First-principles data

[r²SCAN] orthorhombic Mo₄Ta₅B₂ (101) surface (space group Cmmm): surface energy = 3.0 J/m²
[r²SCAN] tetragonal BiPb₂In (111) surface (space group I4/mmm) (remark: perhaps lowered by a distortion): surface energy = 0.3 J/m²
[r²SCAN] monoclinic Ti₂Tl₂Cs₄O₇ (110) surface (space group P2₁/c): surface energy = 0.3 J/m²
[r²SCAN+rVV10] triclinic (C₂H₆)(CH₄)(HCl)₂(PCl₂F) (space group P1̄), (110) slab: surface energy = 0.1 J/m²
[r²SCAN] orthorhombic TiPbBa₂O₆ (010) surface (space group Amm2): surface energy = 0.9 J/m²
[r²SCAN] Lu2O2(SO4) (space group C2/c), (110) surface: surface energy = 1.0 J/m²
[PBEsol] hexagonal ThInY₂N₂ (101̄0) surface (space group P6₃/mmc): surface energy = 1.2 J/m²
[r²SCAN] MgSi10C10 (space group P3m1), (0001) surface (remark: may be polar): surface energy = 1.9 J/m²
[r²SCAN] tetragonal AuTlGeTe₃ (101) surface (space group I422): surface energy = 0.2 J/m²
[r²SCAN+U] Fe2MoO6 (space group Pbcn), (130) surface (remark: perhaps lowered by a distortion): surface energy = 0.8 J/m²
[r²SCAN] tetragonal AlCo₆Ge (100) surface (space group P4/mmm): surface energy = 2.0 J/m²
[r²SCAN+rVV10] orthorhombic CdHg₂K₂S₄ (001) surface (space group Pbcn): surface energy = 0.4 J/m²
[r²SCAN+rVV10] Ba5PrCoHf5O18 (space group R3), (10-11) surface, no spin: surface energy = 1.5 J/m²
[r²SCAN] orthorhombic GaLaO (130) surface (space group Cmcm): surface energy = 0.6 J/m²
[r²SCAN+rVV10] ZnGaAl2 (space group P4/mmm), (102) surface: surface energy = 1.0 J/m²
[PBEsol] trigonal Sc₃As₂Te (011̄3) surface (space group P3̄m1): surface energy = 0.8 J/m²